Within PBEsol, the (110) surface of PtNiGa₂ (space group P4/mmm) (4.2 Å slab) is found to have a work function φ of 4.97 eV.

The (010) surface of SnGeS₂ (space group Cm) (7.8 Å slab) was studied in HSE06@PBE, where its ionization energy equals 5.00 eV.

Within PBEsol, a neutral N monovacancy (V_N) (next to 6 Sc) in Sc₃AlN₄ (space group P4/mmm) (32 atoms/cell) is found to have a mean outward relaxation of the nearest neighbours around the defect of 0.053 angstrom and a displacement d_max of the most displaced host atom of 0.059 angstrom.

Within HSE06, the (11-20) surface of B₂NP (space group R3m) (5.8 Å slab) is found to have a calculated minimum direct band gap of 2.073 eV.